DFT results

| formula | symmetry | case | functional | ΔEf [eV per atom] |
|---|---|---|---|---|
| Li5NbO4 | P6_3/mmc, no. 194 | - | r²SCAN | -1.95 |
| FeRuP3 | C2/m, no. 12 | - | r2SCAN+rVV10 | -0.49 |
| Zr3N | P-31m, no. 162 | - | r²SCAN | -1.01 |
| NbGe5 | P4/mmm, no. 123 | - | r²SCAN | 0.19 |
| AuCrTiMoO6 | P2_1/c, no. 14 | - | r2SCAN+U | -2.21 |
| TlPd2TiO5 | Cmmm | - | r²SCAN | -1.49 |
| NaBaHgSb | P4/nmm | - | r²SCAN | -0.78 |
| LaHfSbO5 | C222_1, no. 20 | without spin polarization | r2SCAN+rVV10 | -3.03 |
| MnFe4N5 | I-4m2 | - | GGA-PBEsol | -0.30 |
| Zn3PtO5 | C2/m | - | r²SCAN | -1.23 |
| Fr2Te | Pnma, no. 62 | - | r2SCAN+rVV10 | -1.18 |
| SrCuC | I4/mmm | - | r²SCAN | 0.09 |
| AuTaO4 | Cmmm, no. 65 | - | r²SCAN | -1.73 |
| ScNb2Se | P4/nmm, no. 129 | - | r²SCAN | -0.74 |
| SrMg2Ge | Pnma, no. 62 | - | r²SCAN | -0.27 |
| AlSbSiO6 | Pnc2, no. 30 | - | r2SCAN+rVV10 | -2.53 |